Computed values

At the PET-MAD-S 1.6+D3(BJ) (machine-learned potential) level, In5As4Sb (I-4m2) (remark: without LO-TO splitting) shows a top optical phonon of 226 cm⁻¹.

At the PBEsol level, Cd₅HgSe₃Te₃ (Cm) (remark: without LO-TO splitting) shows a top optical phonon of 181 cm⁻¹.

According to PET-OMAD-S (machine-learned potential), ordered Sc₀.₈In₀.₂N (C2/m) (remark: without LO-TO splitting) has a top optical phonon of 596 cm⁻¹.

According to PBEsol, MnFeTe₂ (P3̄m1) (remark: without LO-TO splitting) has a top optical phonon of 205 cm⁻¹.

At the PBEsol level, Ti₂Pt₂GeSi (R3m) (remark: without LO-TO splitting) shows a top optical phonon of 326 cm⁻¹.

At the PBEsol level, Cu2HgZn (Pmmm) (remark: without LO-TO splitting) shows a top optical phonon of 202 cm⁻¹.

At the MACE-MPA-0 (machine-learned potential) level, NbMoN₂ (P6₃/mmc) (remark: without LO-TO splitting) shows a top optical phonon of 587 cm⁻¹.

According to PET-OMAD-S (machine-learned potential), Ta₂NbC₃ (I4/mmm) (remark: without LO-TO splitting) has a top optical phonon of 636 cm⁻¹.

According to PBEsol, TiTaSi2 (P-6m2) (remark: without LO-TO splitting) has a top optical phonon of 417 cm⁻¹.

At the PET-MAD-S 1.6 (machine-learned potential) level, HfZr₂N₃ (I4/mmm) (remark: without LO-TO splitting) shows a top optical phonon of 492 cm⁻¹.

At the PBE+D3(BJ) level, Sb₂SSeTe (R3m) (remark: without LO-TO splitting) shows a top optical phonon of 229 cm⁻¹.

At the MACE-MPA-0 (machine-learned potential) level, RhIrO4 (Cmmm) (remark: without LO-TO splitting) shows a top optical phonon of 631 cm⁻¹.

At the MACE-MPA-0+D3(BJ) (machine-learned potential) level, HfPtS₂Se₂ (Pm) (remark: without LO-TO splitting) shows a top optical phonon of 314 cm⁻¹.

According to MACE-MPA-0 (machine-learned potential), NiAuCu₂In₂ (P3m1) (remark: without LO-TO splitting) has a top optical phonon of 173 cm⁻¹.

According to PBEsol, NbMo2 (P-3m1) (remark: without LO-TO splitting) has a top optical phonon of 217 cm⁻¹.

According to PBEsol, RuNiGe₂ (Pmn2₁) (remark: without LO-TO splitting) has a top optical phonon of 311 cm⁻¹.